| Formula | System | Theory | Remark | Zn 2p core-level binding energy shift relative to the Zn average in the defect-free film [eV] |
|---|---|---|---|---|
| underdense amorphous InGaZnO₄ of density 5.24 g/cm³ | Zn atom (with a share of the trapped electrons; neighbours O at 1.91 and 1.97 Å; nearest metal In at 2.63 Å; 1.79 Å from the defect) at an O vacancy (charge 0; the missing O was bonded to 1 In and 3 Zn; nearest metals Zn at 1.8 Å, In at 1.9 Å, Zn at 2.3 Å and Zn at 2.7 Å) | HSE06 ΔSCF on r²SCAN geometries | not checked against measurements; a learned potential made the glass | 0.41 |